1. oxygen interstitial (O_i) in the vicinity of the SiO2–4H-SiC(11-20) interface, 1.4 Å into the 4H-SiC from interface 1, bonded to 2 Si at charge +2, bonded to 3 Si at charge -2: hybrid DFT (HSE06) (remark: one site in one model; one charge is only metastable; includes a wider rearrangement of the stack; its rebonding leaves an atom further out short of a bond; the defect moves or rebonds away from this site; this method missed its lab check) transition level above valence band of 4H-SiC (+2/+1) -0.06 eV, transition level below conduction band of 4H-SiC (+2/+1) 3.20 eV, transition level above valence band of amorphous SiO2 (+2/+1) 2.34 eV, transition level below conduction band of amorphous SiO2 (+2/+1) 5.13 eV